{"formula": "SnBaLi2STeSe2", "sg": "Cm, no. 8", "xc": "HSE06", "volume per atom [Å³ per atom]": 28}
{"formula": "Zr2HgAl", "sg": "P4/mmm", "xc": "BEEF-vdW", "volume per atom [Å³ per atom]": 21}
{"formula": "Ni5PdFe2", "sg": "Pbam, no. 55", "case": "-1% biaxial strain in the (001) plane", "xc": "EAM (force field)", "volume per atom [Å³ per atom]": 12}
{"formula": "Ta5Al", "sg": "Cmmm", "case": "+2.25% uniaxial strain along [010]", "xc": "PBEsol", "volume per atom [Å³ per atom]": 17}
{"formula": "ZnLuPO", "sg": "R-3m, no. 166", "xc": "r²SCAN", "volume per atom [Å³ per atom]": 16}
{"formula": "ScLaCd6", "sg": "P4/mmm, no. 123", "case": "-1.6% biaxial strain in the (001) plane", "xc": "PBEsol", "volume per atom [Å³ per atom]": 22}
{"formula": "InPd2Hf", "sg": "P4/mmm, no. 123", "case": "+1.6% biaxial strain in the (001) plane", "xc": "LDA", "volume per atom [Å³ per atom]": 17}
{"formula": "HgGeSe", "sg": "P21/m", "xc": "r²SCAN", "remark": "doubtful: it relaxed to a cell whose proportions differ from the given one's by over 8%", "volume per atom [Å³ per atom]": 26}
{"formula": "SnGeSi4", "sg": "Cm, no. 8", "xc": "AM05", "volume per atom [Å³ per atom]": 23}
{"formula": "V2Pt3S4Se6", "sg": "P3m1", "xc": "rev-vdW-DF2", "volume per atom [Å³ per atom]": 20}
{"formula": "RhC6N6H3", "sg": "P-31m, no. 162", "case": "+2.4% biaxial strain in the (0001) plane", "xc": "rVV10", "remark": "doubtful: it relaxed to a cell whose proportions differ from the given one's by over 8%", "volume per atom [Å³ per atom]": 14}
{"formula": "RuCrP", "sg": "Pnma, no. 62", "xc": "MACE-MPA-0 (machine-learned potential)", "remark": "doubtful: it relaxed to a cell whose proportions differ from the given one's by over 8%", "volume per atom [Å³ per atom]": 13}
{"formula": "NiAl2Mn2Co3", "sg": "P-4m2, no. 115", "xc": "PET-OMat-S (machine-learned potential)", "volume per atom [Å³ per atom]": 12}
{"formula": "TiPtCo2Si2", "sg": "P-4m2, no. 115", "xc": "OFR2", "volume per atom [Å³ per atom]": 14}
{"formula": "CuNiAl", "sg": "P3m1", "xc": "EAM (force field)", "volume per atom [Å³ per atom]": 13}
{"formula": "Bi2SSe2", "sg": "R3m, no. 160", "xc": "rev-vdW-DF2", "volume per atom [Å³ per atom]": 28}